1. 4H-SiC (P63mc), C on Si's site next to P on Si's site, 4H polytype, charge 0, spin 1/2, on the quasi-cubic site of Si and the quasi-cubic site of Si, about C1 symmetry, nucleus: C with 1 C at 1.56 Å and 3 Si at 1.89 to 1.95 Å, 1.56 Å from the atom with the most spin: HSE06 (remark: this charge is never the stable one) A(¹³C) principal value (smallest in magnitude) -20.1 MHz, intermediate-magnitude principal value of the ¹³C hyperfine tensor -22.3 MHz, largest-magnitude principal component of the carbon-13 HFC tensor -24.3 MHz, core polarisation term of the ¹³C isotropic HFCC 1.71 MHz